formula	symmetry	system	theory	remark	result
(100) tetragonal Ca1 Fe1 Ge2 Mn1 surface	I-4m2, No. 119	5.8 Å film	HSE12s	-	D(E) averaged from about 0.2 eV below to about 0.2 eV above EF 0.314 states/eV per atom; degree of spin polarisation around EF -0.08 %; largest atomic spin magnetic moment 3.998 μB
Ca3Pd2In3Ge	P-62m	-	r2SCAN	doubtful	D(E) averaged from about 0.2 eV below to about 0.2 eV above EF 0.357 states/eV per atom
(100) tetragonal Eu1 Ge2 Rh2 surface	I4/mmm, No. 139	4.1 Å film	PBEsol	doubtful	D(E) averaged from about 0.2 eV below to about 0.2 eV above EF 1.260 states/eV per atom
hexagonal N2 P1 Sn1 Ti4	P-6m2, No. 187	-	r2SCAN	-	D(E) averaged from about 0.2 eV below to about 0.2 eV above EF 0.526 states/eV per atom
WTi3Mo2C6	C2/m	(110) surface, 8.6 Å film	r2SCAN	-	D(E) averaged from about 0.2 eV below to about 0.2 eV above EF 0.403 states/eV per atom
(100) tetragonal P2 Pr1 Ru2 surface	I4/mmm, No. 139	6.0 Å film	PBEsol	-	D(E) averaged from about 0.2 eV below to about 0.2 eV above EF 1.534 states/eV per atom; degree of spin polarisation around EF 61.90 %; largest atomic spin magnetic moment 2.170 μB
Cu1 Mg5	-	film, in (10-10) orientation,, about 9 Å thick ({11-20} on the underlying hexagonal axes), with In for the outermost Mg	HSE06	-	D(E) averaged from about 0.2 eV below to about 0.2 eV above EF 0.356 states/eV per atom
tetragonal Al1 Co2 Ni1	I-4m2, No. 119	-	r2SCAN	-	D(E) averaged from about 0.2 eV below to about 0.2 eV above EF 0.661 states/eV per atom; ⟨vF⟩ 2.971 10⁵ m/s; degree of spin polarisation around EF -56.22 %; largest atomic spin magnetic moment 1.839 μB
Mg1 Se3 Y2	-	film, in (001) orientation,, about 9 Å thick (on the ordered crystal's own axes), with Dy for the outermost Y	PBEsol	doubtful	D(E) averaged from about 0.2 eV below to about 0.2 eV above EF 2.607 states/eV per atom
Co3 Ru2	-	film, in (100) orientation,, about 11 Å thick ({211} on the underlying cubic axes), with Cu for the outermost Ru	HISS	-	D(E) averaged from about 0.2 eV below to about 0.2 eV above EF 0.326 states/eV per atom; degree of spin polarisation around EF -29.24 %; largest atomic spin magnetic moment 2.296 μB
Ga3AlPSb3	P3m1	-	BEEF-vdW	-	D(E) averaged from about 0.2 eV below to about 0.2 eV above EF 0.023 states/eV per atom
Hf3Ti3Ge2Si	P-62m	(10-10) surface, 18.1 Å film	optB86b-vdW	-	D(E) averaged from about 0.2 eV below to about 0.2 eV above EF 0.769 states/eV per atom
Cu4Al	P-3m1	(0001) surface, 20.3 Å film	r2SCAN	-	D(E) averaged from about 0.2 eV below to about 0.2 eV above EF 0.352 states/eV per atom
(110) tetragonal Ir1 Rh4 surface	I4/m, No. 87	12.7 Å film	r2SCAN+D3(BJ)-ATM	-	D(E) averaged from about 0.2 eV below to about 0.2 eV above EF 1.366 states/eV per atom
NiAl12	Im-3	(001) surface, 3.7 Å film	MGGAC	-	D(E) averaged from about 0.2 eV below to about 0.2 eV above EF 0.332 states/eV per atom
(101) tetragonal Ca4 Pd5 Zr1 surface	P4/mmm, No. 123	10.1 Å film	PBEsol	-	D(E) averaged from about 0.2 eV below to about 0.2 eV above EF 0.661 states/eV per atom